[HSE06+BSE] C10H10O4S2 (space group P-1) (remark: doubtful: the result may have an error that comes from the set-up or the analysis): energy of the lowest bright exciton = 3.109 eV
[HSE06+BSE] AlSiO3 (space group P-31m), -1% uniaxial deformation along [1-100]: energy of the lowest bright exciton = 5.755 eV, refractive index at 589 nm with excitons = 1.848